HSE06 predicts that La on Al's site next to interstitial O in α-Al2O3 (R-3c) (charge +1, spin 1/2, about C1 symmetry, nucleus: O with 3 Al at 1.84 to 1.95 Å and 1 La at 2.52 Å, 3.34 Å from the atom with the most spin) has a Fermi contact hyperfine coupling a$_{iso}$ of ¹⁷O of -13.9 MHz, an anisotropic ¹⁷O hyperfine coupling constant b (A∥ = a + 2b) of -8.88 MHz, an oxygen-17 quadrupole coupling constant (QCC) of 2.58 MHz, an electric field gradient asymmetry parameter of 0.89, a local spin population from Voronoi analysis of 0.050 electrons and a l = 0 projected spin population in the atom's PAW sphere of 0.002 electrons.